Calculated properties

r2SCAN run on Ge1 Y2 in No. 140 (remark: the magnetic order is undecided) finished: total magnetic moment per atom = 0.65 Bohr magnetons per atom